Simulation summary

DD-PBE0 on HSE06 geometries run on rutile SnO2 in P42/mnm, Sc on Sn's site, charge +1, spin 1, about C2v symmetry, nucleus: Sc with 6 O at 2.01 to 2.27 Å, part of the defect, 2.27 Å from the atom with the most spin (remark: transition-metal guests' couplings missed their lab check) finished: a_iso(⁴⁵Sc) = -10.7 MHz, axial ⁴⁵Sc HFC parameter b (A_∥ = A_iso + 2b) = -0.24 MHz
r²SCAN+rVV10 run on GaMe3 adsorbed on GaN(10-10), with one F on each top Ga and one H on each top N, coverage 1.01 per nm², intact (remark: at best metastable, as a reacted form is lower in r2SCAN+rVV10) finished: net charge of the adsorbed species by Bader partitioning = 0.04 e, adsorption-induced vacuum level shift = -0.04 eV
r²SCAN-D4/SMD//B3LYP-D4 with no outer waters run on aqueous conversion of [Ta(C2H4O2)(OH)4]⁻ (distorted octahedral, singlet, ligand bound by 2 alcohol O) to [Ta(C2H5O2)(OH)5]⁻ (octahedral, singlet, ligand bound by 1 alcohol O, protonated at alcohol O), balanced by liquid water; ligand, in any protonation state: ethylene glycol (remark: not checked against measurements) finished: ΔG° at 25 °C = 15.0 kJ mol⁻¹
ωB97X-D3(BJ) run on the gas-phase protolysis Ta(CH3O)3Cl2 + CH3OH → Ta(CH3O)4Cl + HCl finished: reaction entropy ΔS_r (298 K, 1 bar) = -17.1 J/(mol K), zero-point energy correction to the reaction enthalpy = -9.8 kJ mol⁻¹
r²SCAN+rVV10 run on clean Ru(0001), Al atom (bonded to N, and to 3 Ru of the surface) of intact adsorbed AlH3(NMe3), coverage 0.99 per nm² finished: Al-N bond distance = 1.98 Å, aluminum–ruthenium bond distance to the surface = 2.42 Å, z coordinate relative to the highest non-hydrogen atom of the slab without adsorbate = 1.8 Å
r²SCAN with half a core hole run on amorphous mixed oxide of indium, gallium and zinc in the atomic proportions 1:2:1, O atom (of a hydroxyl; neighbours Ga at 1.99 Å (which has 5 O), Zn at 2.25 Å (4 O), In at 2.28 Å (6 O); H at 1.003 Å; 1.0 Å from the defect) at interstitial H (charge +1; as a hydroxyl; nearest metals Zn at 2.3 Å, In at 2.4 Å, Ga at 2.6 Å, In at 2.6 Å and Ga at 2.8 Å), 1 eV broadening, energy scale calibrated to ZnO's measured peak (remark: not checked against measurements; a learned potential made the glass) finished: X-ray absorption cross-section σ at O K-edge peak 1 of 3 = 1.12 Mb, maximum cross-section σ_max of O K-edge absorption peak 2 of 3 = 1.36 Mb, O K-edge XANES peak cross-section (peak 3 of 3) = 0.54 Mb
RPBE//rev-vdW-DF2 run on reaction HfH(cyclo[CCHCHCHCH])(NH)Cl* → Hf(cyclo[CCHCHCHCH])(NH)Cl* + H* on Hf/N-terminated HfN(100) (remark: this method puts whole depositions too far uphill) finished: ΔE_rxn (species adsorbed separately) = -0.01 eV
LAK on r²SCAN geometries run on InAlP2 (P-4m2) with Cd on 6.25% of the In sites (6.8×10²⁰ cm⁻³), ordered alloy, periodic array of neutral dopants, at the undoped r2SCAN lattice, no spin-orbit coupling (remark: the same calculation in HSE06 missed its lab check) finished: calculated Δ(E_C − E_V) on doping for the host-like band edges = -0.037 eV
PBEsol on HSE06 geometries run on monoclinic ZrO2 in P21/c, Ga on Zr's site next to Nb on Zr's site, charge +1, spin 1/2, about C1 symmetry, nucleus: O with 1 Ga at 1.91 Å and 2 Zr at 2.04 to 2.15 Å, 2.74 Å from the atom with the most spin (remark: a lower, rearranged state exists) finished: isotropic hyperfine interaction with the oxygen-17 nucleus = -4.11 MHz, ¹⁷O anisotropic HFCC A_aniso (A∥ = A_iso + 2A_aniso) = -9.46 MHz, nuclear quadrupole coupling constant of ¹⁷O = -1.91 MHz, spin density integrated over the atom's Voronoi cell = 0.059 electrons
DD-RSH-CAM run on BiSbTe3 in P2/m, W on Bi's site, an ordered alloy (remark: this method missed its lab check) finished: only thermodynamically stable charge state = 0.00 e
r²SCAN+rVV10//rev-vdW-DF2 run on SiCl4 on CoSi2(111), Si termination, precovered with 3.4 (EtCp) per nm², 1.49 nm² cell (remark: the same calculation in rev-vdW-DF2 missed its lab check on clean surfaces; the layer has a lower arrangement that the search missed; the clean surface's cell may differ in width) finished: adsorption energy relative to that on the clean surface (positive = destabilized) = 0.03 eV
r²SCAN with HSE06 band edges + a hydrogenic model with r²SCAN's band mass run on ordered Mg0.5Zn0.5O in Pmc21, no. 26, F dopant on an O site (F_O), an ordered alloy, on the 2a site with 2 Mg + 2 Zn neighbours at a mean 1.98 Å (remark: the host's gap may be too narrow; this method missed its lab check) finished: (1+/0) level relative to the valence band maximum = 3.78 eV, (1+/0) level's depth below the conduction band minimum = 0.08 eV
HSE06 run on chlorine incorporated in place of oxygen in an amorphous oxide of In, Ga and Zn in the atomic ratio 2:1:2, mean over sites (remark: a learned potential made the glass; not checked against measurements; some of the neutral vacancies are shallow in r2SCAN, and may ionise in a larger cell) finished: Fermi level, counted upwards from the conduction band minimum, at which the ion takes two electrons and parts into a neutral O vacancy and a distant ion (charge +1) = 0.54 eV
transition-state theory with Eckart tunneling on ωB97M-V//ωB97X-D3(BJ) run on gas-phase protolysis Si(CH3)3(N(CH3)2) + CH3SH → Si(CH3)2(N(CH3)2)(SCH3) + CH4 (remark: this method missed its lab check on rates) finished: log10(k_∞/cm³ molecule⁻¹ s⁻¹) at 100 °C = -44.2, log10(k_∞/cm³ molecule⁻¹ s⁻¹) at 200 °C = -38.1, log10(k_∞/cm³ molecule⁻¹ s⁻¹) at 300 °C = -34.1, log10(k_∞/cm³ molecule⁻¹ s⁻¹) at 400 °C = -31.3
HISS run on wurtzite AlN in P63mc, Ca on Al's site next to interstitial H, net spin 1 μB at charge +1 and 0 μB at charge 0 (remark: such values missed their lab check) finished: Franck–Condon relaxation energy in charge state +1 after a vertical transition from charge state 0 = 0.91 eV, Huang–Rhys factor in charge state +1, starting from the geometry of charge state 0 = 15, effective vibrational quantum ħΩ at charge +1 along the generalized coordinate Q between charge states +1 and 0 = 52 meV, Franck–Condon relaxation energy in charge state 0 after a vertical transition from charge state +1 = 0.95 eV, Huang–Rhys factor in charge state 0, starting from the geometry of charge state +1 = 15, effective vibrational quantum ħΩ at charge 0 along the generalized coordinate Q between charge states +1 and 0 = 55 meV
optB88-vdW//rev-vdW-DF2 run on the reaction Si2H6* → SiH3SiH2* + H* on Si-terminated Mo3Si(110) precovered with 3.7 N(CH3)2 per nm², 1.35 nm² cell (remark: the same calculation in rev-vdW-DF2 missed its lab check on clean surfaces' barriers; the layer rearranges into a higher form than its reference, and a lower one may exist; an adsorbate has partly split; the saddle has no imaginary mode on a rigid slab; the search may have missed a lower arrangement of the layer) finished: activation energy of the reverse reaction from the separately adsorbed products = 0.45 eV